Calculated properties

Compound; System; Theory; Remark; Energy relative to 0.75 perovskite SrTiO3 + 0.25 rutile TiO2 [meV per formula unit]
perovskite SrTiO3 with 1 Sr vacancy and 1 O vacancy in 4 formula units; lowest arrangement found, stress-free; PBEsol; not checked against measurements; 456.5